First-principles data

HSE06 run on monoclinic hafnia (P21/c), Ir-for-Hf substitution (Ir_Hf), μ_tot(q = +1) = 0 μB, μ_tot(q = 0) = 1 μB (remark: the spin is unsure) finished: trap level E_t − E_v (0/1+) = 1.66 eV, trap depth E_c − E_t (0/1+) = 4.06 eV